Calculated properties

Formula & Case & Functional & Remark & Result \\
\hline
elementary step CCCCC* → CCC* + C2* on CoSi(100) with mixed Co/Si termination & - & optB88-vdW//rev-vdW-DF2 & not checked against measurements & reaction energy E_rxn, non-interacting separate adsorbates -0.02 eV \\
non-crystalline Ga-Zn oxide of metal composition Ga:Zn = 1:2 & O atom (bonded to 4 Zn; 3.21 Å from the defect) at interstitial H (charge -1; as a hydroxyl; nearest metals Zn at 2.5 Å, Zn at 2.7 Å, Zn at 2.8 Å, Ga at 2.9 Å and Ga at 3.0 Å) & HSE06 on r2SCAN geometries & such values missed their lab check; a learned potential made the glass; it may ionize in a larger cell; metals trap two of the electrons, and in HSE06 such forms are almost never as stable as charge +1 & nuclear quadrupole coupling constant C_Q of ¹⁷O 3.09 MHz \\
amorphous Al2O3 with 7.2 F per nm² & reaction F* + HfCl4 → Cl* + HfFCl3, 1.11 nm² cell, gas at 10 Pa & transition-state theory on r2SCAN+rVV10 & this method missed its lab check on sticking probabilities; a higher saddle may lie on the way; a lower path may exist; includes a rearrangement of the surface; one patch of a glass that a learned potential made; other bonds change too; the saddle may be that of another motion; the slab has a lower form; with estimated vibrations & Arrhenius activation energy of the reaction from the adsorbed state at 250 °C 0.90 eV; log10(A / s⁻¹) for the reaction from the adsorbed state at 250 °C 13.0; log10 of the rate constant from the adsorbed state in s⁻¹ at 250 °C 4.3 \\
3L WSe₂ (AbA/BcB/CbC) & stacking written from the bottom layer up, anion sites capitalized & HSE06-D3(BJ) on r2SCAN+rVV10 geometries & not checked against measurements & ΔV (top vacuum − bottom vacuum) -44.8 mV; 2D polarization Pz (+z upward, normal to the layers) -0.397 pC/m \\
bare Mo(110) surface & C atom (bonded to 3 H and C) of intact adsorbed BuSH, surface coverage 0.89 nm⁻² & r2SCAN ΔSCF on r2SCAN+rVV10 geometries & not checked against measurements; at best metastable, as a reacted form is lower; the hole is probably overscreened in this small cell & core-level C 1s binding-energy shift (relative to C bonded to 3 H and C in gaseous BuSH, after adding the adsorbate-free surface's work function) -0.98 eV; final-state (screening) part of the C 1s shift (relative to C bonded to 3 H and C in gaseous BuSH, after adding the adsorbate-free surface's work function) -1.67 eV \\
H-transfer step from adsorbed WO(C2H5)Cl3 to the W(110) surface, WO(C2H5)Cl3* → WO(C2H4)Cl3* + H* & - & harmonic transition-state theory on rev-vdW-DF2 & this method missed its lab check on barriers; a bond is so stretched that an adsorbate may be little more than its pieces & log10 of the backward rate constant in site⁻¹ s⁻¹ at 300 °C and unit coverages -0.3 \\
otherwise H-passivated (110) surface of Ge & cell's unreacted Ge-H bonds (9, held in place) around the step SiH3* → SiH* + H2(g) (at two bonded surface atoms (Ge-SiH3 and Ge-H)), supercell cross-section 1.4 nm² & PBEsol Born charges & not checked against measurements; the product may have lower forms; rough, from few k-points & total infrared stretching intensity after the reaction step, polarised perpendicular to the surface 104 km/mol \\
Ga-doped 3C-SiC (F-43m) with 6.25% of the C sites substituted (3.0×10²¹ cm⁻³) & neutral dopants in a periodic supercell, undoped r2SCAN lattice parameters, without SOC & DFT (r2SCAN) & not checked against measurements; its carriers are neither clearly free nor bound; the valence band edge is ill-defined & calculated mean energy of the second-lowest impurity band in the gap (above the valence band edge) 1.00 eV; calculated bottom of the second-lowest impurity band in the gap (above the valence band edge) 0.62 eV; calculated top of the second-lowest impurity band in the gap (above the valence band edge) 1.37 eV; filling of the second-lowest impurity band in the gap 76 %; share on Ga of the second-lowest impurity band in the gap 30 %; share on Ga's neighbors of the second-lowest impurity band in the gap 24 % \\